Simulation summary

Formula; Symmetry; Case; Method; Remark; Result
Al₄Sb₃As; P4̄3m, #215; Ni in an interstitial position (Niᵢ), chemically ordered alloy; DFT-HSE06; "a lower state may be missing; this method missed its lab check"; "highest stable charge 1 e; lowest stable charge 0.00 e"
HZO (HfZrO₄); P2₁, #4; Li in an interstitial position (Liᵢ), chemically ordered alloy; DD-RSH-CAM; "the carriers may be the host's own; a lower state may be missing; a further charge may be stable; this method missed its lab check"; "highest stable charge 1 e; lowest stable charge 0.00 e"
Mg₃CdTe₄ (magnesium cadmium telluride); P4̄3m, #215; Cd-site Ta (TaCd), chemically ordered alloy; DFT-HSE06; a charge may not be stable; highest stable charge 3 e
Ga₇AlAs₈ (gallium aluminum arsenide); F4̄3m, #216; Mn in an interstitial position (Mnᵢ), chemically ordered alloy; r2SCAN with HSE06 band edges; "a lower state may be missing; a further charge may be stable"; "highest stable charge 2 e; lowest stable charge 0.00 e"
InAl₃As₄ (indium aluminum arsenide); P4̄3m, #215; O in an interstitial position (Oᵢ), chemically ordered alloy; DD-RSH-CAM; "a lower state may be missing; a charge may not be stable; a further charge may be stable; this method missed its lab check"; highest stable charge 2 e
B-tantalum(V) oxide; -; Ta-site La (LaTa); r2SCAN with HSE06 band edges; a further charge may be stable; highest stable charge 2 e
rutile germanium oxide; P4₂/mnm, #136; Co in an interstitial position (Coᵢ); r2SCAN with HSE06 band edges; "a further charge may be stable; a lower state may be missing"; "highest stable charge 3 e; lowest stable charge 0.00 e"
GaAl₃P₄ (gallium aluminum phosphide); P4̄3m, #215; Pd in an interstitial position (Pdᵢ), chemically ordered alloy; DD-RSH-CAM; "a lower state may be missing; a further charge may be stable; this method missed its lab check"; "highest stable charge 1 e; lowest stable charge 0.00 e"
MgZnO₂ (magnesium zinc oxide); Pmc2₁, #26; Mg-site W (WMg), chemically ordered alloy; r2SCAN with HSE06 band edges; a further charge may be stable; "highest stable charge 4 e; lowest stable charge 0.00 e"
InAl₇N₈ (indium aluminum nitride); Cm, #8; Al-site Sc (ScAl), chemically ordered alloy, 2a site, 4 N neighbors, mean bond length 1.91 Å; r2SCAN with HSE06 band edges; a charge may not be stable; "highest stable charge 1 e; lowest stable charge 0.00 e"
stibnite Sb2S3; Pnma; interstitial O; DD-RSH-CAM; "a lower state may be missing; a further charge may be stable; this method missed its lab check"; "highest stable charge 4 e; lowest stable charge -2 e"
silicon carbodiimide nitride (Si₂CN₄); Aea2, #41; Ru in an interstitial position (Ruᵢ); r2SCAN with HSE06 band edges; "a lower state may be missing; a charge may not be stable; the carriers may be the host's own"; highest stable charge 3 e